Calculated properties

Task: estimate the GGA-PBEsol result for PbSi (#221) (remark: doubtful: it includes the strain energy of another functional's geometry).
Answer: E_f 0.54 eV per atom

Q: What does r²SCAN give for Bi2LiNaO6 (#146) (remark: doubtful: it includes the strain energy of another functional's geometry)?
A: The E_f is -1.29 eV per atom.

Task: estimate the GGA-PBEsol result for Pb2GeSn (#156).
Answer: E_f 0.29 eV per atom

Task: estimate the PBE+U result for V4Ba3O9 (#5).
Answer: E_f -2.73 eV per atom

Q: What does SevenNet-0 (machine-learned potential) give for Sn2Mg5O7 (#12)?
A: The E_f is -2.16 eV per atom.

Q: What does GGA-PBEsol give for Ni5PtGe2Si4 (#6)?
A: The E_f is -0.45 eV per atom.

Q: What does MACE-MPA-0 (machine-learned potential) give for IrNa4O4 (#87)?
A: The E_f is -1.39 eV per atom.

Task: estimate the r²SCAN+rVV10 result for Pd2BaPAs (#99) (remark: doubtful: it includes the strain energy of another functional's geometry).
Answer: E_f -0.85 eV per atom